Pd diffusion along the coincidence interface of Ru(0001) with Ti-terminated TiN(111), matched at 16:13 surface cells, rotated by 13.9°, TiN strained by 0.3% and 0.3% / RPBE (remark: the same calculation in r2SCAN missed its lab check; an idealized interface) / ΔE$_{sub}$ of Pd relative to the most stable Pd state there 0.00 eV / energy difference between the substitutional Pd–vacancy pair on Ru sites and the most stable state of Pd there 1.43 eV